When the recoil ejection of N from the surface of bare cubic TaN(100) (kick 25° from the outward normal at a random open azimuth to the N atom, which has 5 N-Ta bonds to the surface and is outermost, 0.77 nm² cell at 0 K, one trajectory after a recoil of 10.02 eV) is calculated with r²SCAN molecular dynamics, the magnetic moment within the N's atomic spheres (at 5.43 fs) is 0.01 μB, the magnetic moment within the N's atomic spheres (at 10.38 fs) is 0.01 μB, the magnetic moment within the N's atomic spheres (at 15.91 fs) is 0.52 μB, the magnetic moment within the N's atomic spheres (at 23.6 fs) is 1.09 μB, the magnetic moment within the N's atomic spheres (at 35.5 fs) is 1.48 μB and the magnetic moment within the N's atomic spheres (at 50.67 fs) is 1.68 μB.